First-principles data

Cs2KPuBr6 (space group Fm-3m) was studied in r2SCAN+rVV10, where its sizes of spin moments (with spin-orbit coupling, Pu) equals 4.60 μB and its net spin moment (with spin-orbit coupling) equals 4.85 μB per formula unit.

KBa2NpO5 (space group Immm) was studied in r2SCAN+U, where its sizes of spin moments (with spin-orbit coupling, Np) equals 1.72 μB.